Simulation summary

ClIS2Sc2 (Pmm2, No. 25) / r2SCAN+rVV10 / hole mass along the a-axis: 0.22 m₀ / hole effective mass along b: 1.4 m₀ / hole effective mass along c: 11 m₀
Al5CaCuPt (Imm2, No. 44) / r2SCAN / DOS at the Fermi level (SOC included): 0.25 per eV per atom / cohesive energy with SOC: 4.23 eV per atom